Computed values

crystal & symmetry & case & method & result \\
\hline
SrSi2O5 & Cmce & electrons & r²SCAN+SOC & maximum PF/τ at 300 K 2.8 ×10¹⁰ W/(m K² s); maximum PF/τ at 600 K 8.3 ×10¹⁰ W/(m K² s); maximum PF/τ at 900 K 14 ×10¹⁰ W/(m K² s) \\
SrAu2GeSe4 & I222 & - & HSE06+SOC & undoped thermopower at 600 K with ∇T along a -584 uV/K; undoped thermopower at 900 K with ∇T along a -394 uV/K; intrinsic S_bb(600 K) -138 uV/K; intrinsic S_bb(900 K) -90 uV/K; intrinsic S_cc(600 K) 323 uV/K; intrinsic S_cc(900 K) 240 uV/K \\